Computed values

When VCo2Si (P4/mmm) is calculated with r2SCAN meta-GGA, the formation energy from the elements is -0.3 eV per atom. We ran r2SCAN+rVV10 on AuPdAg2Cl8 (P-1) and found that its formation energy from the elements is -0.6 eV per atom.